Task: estimate the r2SCAN+rVV10 result for a Bi-on-S substitution (site 1 of 4) in 8H-zinc sulphide (site fraction 1/32) (remark: doubtful: the moment doesn't fit the electron count, so bands are partly filled on this k-mesh).
Answer: net μ_spin per cell 0.778 μ_B and highest spin magnetic moment among all atomic sites 0.193 μ_B

Q: What does DFT-r2SCAN give for the Ag-In compound Ag8In3 in C2/m?
A: The mean atomic volume is 18.5 A^3/atom.

Task: estimate the BEEF-vdW result for a C-on-N substitution in zirconium vanadium palladium nitride Zr2VPdN in P4/mmm (site fraction 1/6) (remark: doubtful: it includes the strain energy of another functional's geometry).
Answer: ΔE_sub 1.73 eV

Task: estimate the DFT-r2SCAN result for Zn substituting for Fe in FeAl2 in P4/mmm (1 in 8) (remark: doubtful: the cell isn't fully relaxed).
Answer: density of states within about 0.4 eV of the Fermi energy 0.463 states/eV per atom, spin polarisation in the vicinity of the Fermi level -10.99 %, net μ_spin per cell 8.901 μ_B and highest spin magnetic moment among all atomic sites 1.844 μ_B

Task: estimate the r2SCAN+D3(BJ) result for W2Re2MoS6Se4 in Cm.
Answer: formation energy per atom -0.65 eV atom⁻¹

Q: What does MACE-MPA-0 (machine-learned potential) give for MgPb3S3Se in Cm?
A: The isotropic shear modulus μ (Hill approximation) is 23.35 GPa, the polycrystalline Young's modulus (Hill) is 59.57 GPa, the Poisson's ratio (Voigt–Reuss–Hill average) is 0.276, the longitudinal wave speed c_L in a polycrystal is 3.377 km s⁻¹, the polycrystalline transverse sound velocity is 1.879 km s⁻¹ and the Debye temperature from elastic constants is 210.9 K.

Task: estimate the DFT-HSE06 result for a neutral O interstitial in Ti6Ir7Al16 in Fm-3m (29-atom cell) (remark: doubtful).
Answer: density of states within about 0.4 eV of the Fermi energy 0.356 states/eV per atom

Task: estimate the HSEsol result for YbIr in Pm-3m (remark: doubtful).
Answer: density of states within about 0.2 eV of the Fermi energy 1.551 states/eV per atom

Q: What does DFT-HSE06 give for the (100) face of La2Fe2O3S2 in I4/mmm (t_film = 3.9 Å)?
A: The net magnetization is 0.89 μB per atom.

Q: What does DFT-r2SCAN give for a neutral vanadium antisite on the Ti site (site 2 of 2) in titanium vanadium carbide Ti3V2C5 in C2/m (calculated in a cell of 30 atoms)?
A: The density of states within about 0.4 eV of the Fermi energy is 0.372 states/eV per atom.

Task: estimate the DFT-PBEsol result for the (11-20) face of Au-Ag-Zn compound Au2AgZn in R-3m (t_film = 7.2 Å).
Answer: workfunction 4.65 eV

Q: What does SevenNet-0 (machine-learned potential) give for a neutral Ta-on-Nb antisite in TaNb2Rh3 in P4/mmm (24-atom cell, from the pure elements)?
A: The formation enthalpy is -0.14 eV.

Q: What does r2SCAN+D3(BJ) give for a two-dimensional structure of Mg2BrI3 in Pm (2 ML)?
A: The direction-averaged hole mass m_h (harmonic mean) is 0.531 m_0.

Q: What does MS-PBEl give for Sn3GeRuP4 in P1 (remark: doubtful: it includes the strain energy of another functional's geometry)?
A: The mixing energy relative to Ge4RuP4 and Sn4RuP4 in the P1 structure is 28.12 meV atom⁻¹.

Task: estimate the vdW-DF-C09 result for a (100)-oriented film of Y-Ni-Sn compound Y2Ni2Sn (thickness t ≈ 7 Å (ordered-cell indices), Ir substitution at the outermost Ni sites) (remark: doubtful).
Answer: density of states within about 0.2 eV of the Fermi energy 0.704 states/eV per atom

Task: estimate the DFT-PBEsol result for the (11-20) face of magnesium scandium nitride MgSc2N in P6_3/mmc (t_film = 4.8 Å).
Answer: density of states within about 0.2 eV of the Fermi energy 1.243 states/eV per atom

Q: What does DFT-HSE06 give for a neutral Cl vacancy defect (site 2 of 2) in β-technetium trichloride (calculated in a cell of 32 atoms) (remark: doubtful: a missing or small moment may come from starting with too little spin, or none)?
A: The density of states within about 0.4 eV of the Fermi energy is 0.222 states/eV per atom.

Q: What does MACE-MPA-0 (machine-learned potential) give for the sodium lithium oxide NaLi7O8 in Imm2?
A: The formation energy per atom is -1.44 eV atom⁻¹.

Q: What does DFT-PBEsol give for the iron palladium sulfide FePd2S2 in Ibam?
A: The density of states within about 0.4 eV of the Fermi energy is 0.532 states/eV per atom.

Task: estimate the DFT (LDA) result for the (11-20) surface of RbZnP in P-6m2 (12.2 Å film).
Answer: ionization potential 3.58 eV

Task: estimate the DFT-r2SCAN result for a neutral Na antisite on the Te site in NaZr2AsTe2 in R-3m (calculated in a cell of 24 atoms).
Answer: mean outward displacement of first-shell atoms from the defect site 0.218 angstrom and largest atomic shift in the host crystal 0.242 angstrom

Task: estimate the DFT-PBEsol result for Pb3SnTeSSe2 in C2/m.
Answer: mean atomic volume 28.4 A^3/atom

Task: estimate the DFT-r2SCAN result for a neutral Zr antisite on the Sc site (3-fold site) in scandium zirconium nitride Sc8ZrN6 in R-3 (calculated in a cell of 30 atoms).
Answer: density of states within about 0.4 eV of the Fermi energy 0.369 states/eV per atom

Q: What does DFT-r2SCAN give for the Ti-Nb-Fe compound Ti3NbFe2 in P4/mmm?
A: The lattice parameter a is 2.952 angstrom, the c-axis length is 9.860 angstrom, the D_calc is 6.731 g/cm3, the nearest-neighbor distance averaged over all atoms is 2.599 angstrom and the minimum interatomic distance is 2.534 angstrom.